Simulation summary

[MACE-MPA-0 (machine-learned potential)] ZnNi₃ (Pm-3m), on the lattice of Ni3Al (remark: without LO-TO splitting): highest Γ-point phonon frequency = 263 cm-1
[DFT (r2SCAN)] Nb₂Hf₂C₃N (Pmmm): average DOS within approximately ±0.2 eV of the Fermi level = 0.227 states/eV per atom, Hill-averaged shear modulus GH = 196.4 GPa, Hill Young's modulus EH = 477.1 GPa, Poisson's ratio (Voigt–Reuss–Hill average) = 0.215, longitudinal wave velocity of the polycrystalline aggregate = 7.165 km/s, isotropic aggregate VS = 4.319 km/s
[hybrid DFT (HSE06)] Al₂In₃N₂P₃ (R3m), +2.4% uniaxial strain along [1-100], other dimensions held: E_strain = 5.581 meV atom⁻¹, uniaxial stress (+ tensile, − compressive) = 3.836 GPa
[DFT (r2SCAN)] YAu2Si2 (I4/mmm): average DOS within approximately ±0.2 eV of the Fermi level = 0.224 states/eV per atom